compound & symmetry & theory & result \\
\hline
triclinic C3H19NNa2O12P2 & P-1 & r2SCAN + SOC & valence spin splitting 0.00 meV; valence spin splitting coefficient α 0.00 eV Å; conduction spin splitting 0.00 meV; conduction spin splitting coefficient α 0.00 eV Å \\
BaGa2Sn2 & I4/mmm & DFT (r2SCAN) & elastic constant (C11) 67.4 GPa; elastic constant (C12) 52.6 GPa; elastic constant (C13) 25.2 GPa; elastic constant (C33) 88.6 GPa; elastic constant (C44) 32.2 GPa; elastic constant (C66) 12.9 GPa \\
tetragonal Bi4La4O3S8F & I-42m & r2SCAN+rVV10 & colour CIELAB (L*) 67; colour CIELAB (a*) 0.00; colour CIELAB (b*) -2; colour CIELAB (C*) 2 \\
orthorhombic AuCu6Pd5 & Immm & DFT (r2SCAN) & nearest neighbours (Pd–Cu) 2.57 Å; nearest neighbours (Cu–Au) 2.61 Å \\